DFT results

formula, symmetry, system, theory, remark, result
"TiCl4 adsorbed on fluorinated wurtzite ZnO(10-10), with 11.9 F per nm²", -, "coverage 0.75 per nm², intact", HSE06-D3//r²SCAN+rVV10, "not checked against measurements; partly dissociated, with a bond stretched by over 18%; the surface is metastable, as it has a lower form; at best metastable, as a reacted form is lower in r2SCAN+rVV10; a bond of the surface opens", adsorption energy (negative if bound) -1.63 eV
glassy Ga₂O₃, -, "Ga atom (bonded to 5 O; 2.90 Å from the defect) at an O vacancy holding one H (charge -1; as H on metal; the missing O was bonded to 3 Ga; nearest metals Ga at 1.3 Å, Ga at 1.8 Å, Ga at 2.5 Å, Ga at 3.0 Å and Ga at 3.1 Å)", HSE06 on r²SCAN geometries, "such values missed their lab check; a learned potential made the glass; metals trap two of the electrons, and in HSE06 such forms are almost never as stable as charge +1", ⁷¹Ga quadrupolar coupling constant C_Q 17.2 MHz
glassy InGaZnO₄, -, "Zn atom (bonded to 5 O; 3.78 Å from the defect) at an O vacancy holding one H (charge +1; as H on metal; the missing O was bonded to 3 In and 1 Ga; nearest metals Ga at 1.9 Å, In at 2.2 Å, In at 2.4 Å, In at 2.6 Å and Ga at 3.6 Å)", HSE06 on r²SCAN geometries, "such values missed their lab check; a learned potential made the glass; the sign means little, as η is near 1", ⁶⁷Zn C_Q -13.7 MHz
pair of neutral Ru and Bi atoms in vacuum, -, "lowest electronic state found, relative to the separate atoms", scalar-relativistic Hartree-Fock, "not checked against measurements; lacks spin-orbit coupling, which matters here", pair potential V(r) at r = 2 Å 5.508 eV; pair potential V(r) at r = 2.2 Å 2.134 eV; pair potential V(r) at r = 2.4 Å 0.634 eV
polar orthorhombic (Pca21) HfO₂ with Sn on 3.12% of the cation sites, -, "stress-free, one quasi-random Hf31SnO64 cell, uniform polarization reversal through the tetragonal structure", r²SCAN+rVV10, -, volume per cation at the transition state 33.19 Å³; calculated electronic band gap (at the transition state) 4.77 eV
pair of neutral Fe and Ru atoms in vacuum, -, "lowest electronic state found, spin-unrestricted", scalar-relativistic PBE0, unlike r2SCAN's, net number of unpaired spins at a separation of 1.5 Å 0.00
otherwise H-covered Si(001)-2×1, -, "band of the antisymmetric deformation of SiH3 bonded to Ge (2 modes per cell) at the reacting site after the step SiH3CH3(g) → SiH3* + CH3* (at the two atoms of one dimer (bare Ge and bare Ge)), 2.4 nm² cell", PBEsol, not checked against measurements; the product may have lower forms, absolute IR intensity A per cell (E-field perpendicular to the surface) 0.9 km/mol
amorphous SiO₂ surface with an OH density of 4.1 nm⁻², -, "reaction O-H* + RuCp2 → O-Ru(C5H5)* + CpH (RuCp2 = bis(cyclopentadienyl)ruthenium) at a full inhibitor layer of acetic acid (bound by AcOH + OH* → C2H3O2* + H2O; 3.4 per nm²), 1.45 nm² cell", r²SCAN+rVV10, not checked against measurements; one patch of a glass that a learned potential made; the separated products may be too high; the slab has a lower form, "reaction energy including product desorption, relative to the separated reactants 2.17 eV"
NiAl (nickel monoaluminide), #221, "Cu diffusion via vacancies, on Al's site, paired with a vacancy of Al", PBEsol on r²SCAN geometries, the same calculation in r2SCAN missed its lab check, activation energy for diffusion with a frozen-in vacancy concentration 2.38 eV
Pd, Fm-3m, "S migration by the interstitial mechanism, under 1 bar each of H2S and H2, as if the solution stayed dilute and no compound formed", PBEsol + harmonic transition-state theory on rescaled r²SCAN geometries and vibrations, "not checked against measurements; run without spin, though r2SCAN would give the crystal moments", common logarithm of the permeability coefficient in atoms per metre per second at 100 °C -2.5; common logarithm of the permeability coefficient in atoms per metre per second at 400 °C 7.4; common logarithm of the permeability coefficient in atoms per metre per second at 800 °C 12.1
"process e⁻ + GeCl(NH₂)₃ → GeCl(NH₂)₂ + NH₂⁻ (dissociative attachment, gas phase)", -, -, r²SCAN-D4//ωB97X-D3(BJ), not checked against measurements, thermochemical reaction threshold ΔE(0 K) 2.88 eV
single manganese atom on free-standing graphene with a V2(555-777) defect, -, -, r²SCAN+rVV10, this method missed its lab check, "binding energy at the global-minimum site with respect to the free atom, positive if bound 1.76 eV; lowest-energy-site energy with respect to bulk manganese 1.69 eV; energy at the most stable site relative to an adatom on the pristine sheet -1.35 eV"